gaseous Bi(OH)⁻, doublet, anion of: hydroxobismuth | ωB97X-D3(BJ) | Bi–O distance: 2.164 Å
gaseous BiO, name: bismuth monoxide | ωB97X-D3(BJ) | Bi–O distance: 1.887 Å